[PBEsol] Sn4SSe2Te (Cmmm): formation enthalpy = -0.41 eV/atom
[PBEsol] As2 Co4 Ge1 Si1 Y2 (Amm2): incompressibility = 140 GPa